Computed values

1. Sc3Pd2Ge4 (C2/m), neutral H interstitial, 27-atom cell: DFT (r2SCAN) displacement d_max of the most displaced host atom 0.360 Å
2. HfZr3S6Se2 (P1), neutral Li at an interstitial site, 24 atoms per supercell: r2SCAN+D3(BJ) displacement d_max of the most displaced host atom 0.203 Å
3. SrPdAg4 (P-6m2), neutral O at an interstitial site, 36 atoms per supercell: DFT (r2SCAN) displacement d_max of the most displaced host atom 0.062 Å
4. CoNiCuAl2 (P3m1), neutral native Co interstitial, 30 atoms per supercell: DFT (r2SCAN) displacement d_max of the most displaced host atom 0.241 Å
5. CsRbH2 (P4/mmm), neutral native Cs interstitial, 32 atoms per supercell: DFT (r2SCAN) displacement d_max of the most displaced host atom 0.879 Å
6. CsNaC2 (Pbcm), neutral H interstitial, 32-atom cell: DFT (r2SCAN) displacement d_max of the most displaced host atom 0.206 Å
7. Zr4SnPN2 (P-6m2), neutral O interstitial, 32-atom cell: DFT (r2SCAN) displacement d_max of the most displaced host atom 0.221 Å
8. AuSb2F12 (P-1), neutral F vacancy (site 2 of 6), 30-atom cell: r2SCAN+D3(BJ) displacement d_max of the most displaced host atom 1.996 Å
9. BeHg6Te7 (R3), neutral native Te interstitial, 28 atoms per supercell: DFT (r2SCAN) displacement d_max of the most displaced host atom 1.631 Å
10. Pt2S2SeTe (P3m1), neutral H at an interstitial site, 36 atoms per supercell: r2SCAN+D3(BJ) displacement d_max of the most displaced host atom 0.478 Å
11. In5GaP4As2 (P3m1), neutral O at an interstitial site, 36 atoms per supercell: DFT (r2SCAN) displacement d_max of the most displaced host atom 0.582 Å
12. YScN2 (C2/m), neutral Sc interstitial, 32-atom cell: DFT (r2SCAN) displacement d_max of the most displaced host atom 0.543 Å
13. La2Pd3AuAs4 (P-4m2), neutral O at an interstitial site, 30 atoms per supercell: DFT (r2SCAN) displacement d_max of the most displaced host atom 0.744 Å
14. SrZn (Pnma), neutral missing Zn atom, 32 atoms per supercell: DFT (r2SCAN) displacement d_max of the most displaced host atom 0.178 Å
15. Cr8N (P4_2/mnm), neutral missing Cr atom (14-fold site), 36 atoms per supercell: DFT (r2SCAN) (remark: doubtful) displacement d_max of the most displaced host atom 0.064 Å
16. CdSnSe2 (P-1), neutral Sn interstitial, 24-atom cell: DFT (r2SCAN) displacement d_max of the most displaced host atom 0.619 Å
17. AgAlSiTe4 (I-4), neutral Li at an interstitial site, 35 atoms per supercell: DFT (r2SCAN) displacement d_max of the most displaced host atom 0.136 Å
18. Pb8S3SeTe4 (R-3m), neutral Li at an interstitial site, 32 atoms per supercell: DFT (r2SCAN) displacement d_max of the most displaced host atom 0.236 Å
19. Sr2PtAuN (P4/mmm), neutral native Au interstitial, 30 atoms per supercell: DFT (r2SCAN) displacement d_max of the most displaced host atom 0.707 Å
20. anti-Th3P4-type Yb4As3, neutral Xe at an interstitial site, 28 atoms per supercell: DFT (r2SCAN) displacement d_max of the most displaced host atom 1.083 Å
21. In7N2PAs4 (Imm2), neutral missing In atom (site 5 of 7), 28 atoms per supercell: DFT (r2SCAN) displacement d_max of the most displaced host atom 0.776 Å
22. SrPtPoO6 (P312), neutral O vacancy, 27-atom cell: DFT (r2SCAN) displacement d_max of the most displaced host atom 0.208 Å
23. La3Sc2Ge3 (P63/mcm), neutral N interstitial, 32-atom cell: DFT (r2SCAN) displacement d_max of the most displaced host atom 0.162 Å
24. RbVP2S7 (C2), neutral P interstitial, 33-atom cell: hybrid DFT (HSE06) displacement d_max of the most displaced host atom 1.240 Å